Li₂SnO₃ (space group #15) by r²SCAN → highest zone-centre vibration of the computed cell 659.1 cm⁻¹